Simulation summary

r²SCAN predicts that the near-interface V_Ga-3H complex at Al2O3 on GaN(0001) (0.8 Å inside GaN from interface 1, Al2O3/GaN on the (0001) Ga face) (remark: one site in one model; includes a wider rearrangement of the stack; not checked against measurements) has a binding energy (positive if bound) relative to 3 separate atoms of interstitial H 5.1 Å into the GaN (Fermi level at the CBM of GaN) of 9.26 eV.